First-principles data

F_O in amorphous In-Ga oxide (In:Ga = 1:5), mean across 5 sites, local environment of the replaced O: 1 × In + 2 × Ga by HSE06 (remark: a learned potential made the glass; not checked against measurements) => Fermi level, counted upwards from the conduction band minimum, at which the ion takes two electrons and parts into a neutral O vacancy and a distant ion (charge +1) 0.36 eV
gas-phase protolysis Ru(MeCp)2 + HCl → Ru(MeCp)Cl + MeCpH, MeCpH: 1-methylcyclopentadiene by ωB97X-D3(BJ) => reaction entropy at 298 K and 1 bar 74.5 J/(mol K), zero-point contribution to the reaction enthalpy 5.7 kJ/mol
hydroxylated α-Al2O3(0001) with 15.3 bridging OH per nm², reaction O-H* + O-AlH2(NEtMe2)* → (O)2AlH(NEtMe2)* + H2 (later ligand exchange; following O-H* + AlH3(NEtMe2) → O-AlH2(NEtMe2)* + H2; the grafted Al is bonded to one O and one OH of the surface), simulation cell of area 1.37 nm² by r2SCAN+rVV10 (remark: the product probably has a lower form) => highest occupied level of the slab (after the step, with any gaseous product gone, relative to vacuum) -5.30 eV, lowest unoccupied level of the slab (after the step, with any gaseous product gone, relative to vacuum) -0.48 eV, change in the cell's outward dipole (after the step, with any gaseous product gone, from the surface before the step) 0.10 e Å
Ru at the Σ3 (110) twist grain boundary in bcc Mo, substituting for Mo, 1.19 solute atoms per nm² by r2SCAN + Landauer transport (remark: this method missed its lab check on pure metals' clean boundaries; may not be converged) => specific resistance added to the clean boundary's -0.009 fΩ m², specific resistance 0.751 fΩ m², mean electron reflection probability 46.5 %, Landauer conductance per area 0.6191 ×10¹⁵ S/m²
amorphous In-Ga-Zn-O (In:Ga:Zn = 3:1:1), O atom (bonded to 3 In and 1 Zn; 3.02 Å from the defect) at an O vacancy (charge 0; the missing O was bonded to 3 In and 1 Zn; nearest metals In at 2.0 Å, In at 2.1 Å, Zn at 2.5 Å, In at 2.7 Å and Zn at 2.9 Å) by HSE06 on r2SCAN geometries (remark: such values missed their lab check; a learned potential made the glass; it may ionize in a larger cell) => quadrupole coupling C_Q of ¹⁷O 2.65 MHz
NH2- and H-passivated Si(100)-2×1 (one of each per dimer, NH2 lining one side of the row and H the other), adsorbed product of the step N-H* + InMe3 → N-InMe2* + CH4, surface coverage 0.85 nm⁻² by r2SCAN on r2SCAN+rVV10 geometries (remark: the product may have lower forms) => shift of the vacuum level by the adsorbate (relative to the adsorbate-free surface) 0.18 eV
SiO2 on a 4H-SiC(11-20) substrate, C atom (bonded to 4 Si at 1.85 to 1.94 Å; 2.9 Å from the defect's centre; 0.7 Å into the 4H-SiC from the interface) at an O vacancy (charge 0; 2.2 Å into the amorphous SiO2 from the interface) in a stack by r2SCAN ΔSCF on HSE06 geometries (remark: atoms' shifts narrowly missed their lab check; one small model of the interface) => core-level C 1s binding-energy shift (relative to the mean line inside the 4H-SiC without the defect) 0.14 eV
ZrC (space group Fm-3m), Si migration by the vacancy mechanism, on C's site, paired with a vacancy of C by r²SCAN => magnetic moment of Si (in the lowest state) 0 μB, relaxation volume (in the lowest state) 13.0 Å³, shortest Si-Zr distance (in the lowest state) 2.49 Å
IrSi (space group Pnma), Cu on Ir's site, rich limits set by the pure elements or spontaneous vacancies, ignoring other compounds by r²SCAN (remark: not checked against measurements) => solution energy (Ir-rich, Cu from bulk Cu) 0.81 eV, solution energy (Si-rich, Cu from bulk Cu) -0.66 eV
hydroxylated anatase TiO2(001), with 4.7 terminal OH per nm², surface O atom (bonded to Ti, and to Ti of the adsorbate; 0.1 Å below the adsorbate-free surface's top heavy atom; one of 2 alike) beside the adsorbed product of the step O-H* + O-Ti(NEt2)3* → (O)2Ti(NEt2)2* + HNEt2 (earlier: Ti(NEt2)4 binds at O-H and loses NEt2 as HNEt2), coverage 0.78 per nm² by r2SCAN+rVV10 (remark: the real surface's full reconstruction is left out; the product may have lower forms) => bond length O-Ti 1.76 Å, bond length O-Ti (to the adsorbate) 1.81 Å
MoP (space group P-6m2), cadmium incorporated on the molybdenum sublattice by r²SCAN => Bader charge of Cd 0.66 e, magnetic moment of Cd 0 μB, relaxation volume 9.2 Å³, shortest Cd-P distance 2.59 Å, shortest Cd-Mo distance 3.19 Å
a-Ga-Zn-O (cation ratio Ga:Zn = 1:5), O atom (bonded to 1 Ga and 3 Zn; 2.84 Å from the defect) at an O vacancy (charge 0; the missing O was bonded to 1 Ga and 2 Zn; nearest metals Ga at 1.5 Å, Zn at 1.5 Å, Zn at 1.8 Å, Ga at 3.1 Å and Zn at 3.2 Å) by r²SCAN (remark: not checked against measurements; a learned potential made the glass; with the core hole its sign may differ) => initial-state O 1s binding-energy shift (relative to its element's mean in the defect-free film) 0.17 eV, initial-state O 1s binding-energy shift (relative to the same atom without the defect) -0.10 eV